Calculated properties

Cr2VMoO8 (space group No. 71) | r²SCAN+U (remark: the magnetic order is undecided) | magnetic moment per atom: 0.6 μ_B/atom